Computed values

1. α-cristobalite SiO2(101) with 4.9 single silanols per nm², reaction OH* + AcOH → OAc* + H2O (surface group's replacement), 1.63 nm² cell: transition-state theory on HSE06-D3(BJ)//r2SCAN+rVV10 (remark: not checked against measurements) log10 of the rate of crossing the barrier in s⁻¹ (from the gas at 1 Torr, per free site, 100 °C) -5.0, log10 of the rate of crossing the barrier in s⁻¹ (from the gas at 1 Torr, per free site, 200 °C) -3.9, log10 of the rate of crossing the barrier in s⁻¹ (from the gas at 1 Torr, per free site, 300 °C) -3.1, log10 of the rate of crossing the barrier in s⁻¹ (from the gas at 1 Torr, per free site, 400 °C) -2.6, log10 of the rate constant of crossing the barrier in s⁻¹ (from the adsorbed state, 100 °C) -4.9, log10 of the rate constant of crossing the barrier in s⁻¹ (from the adsorbed state, 200 °C) -1.3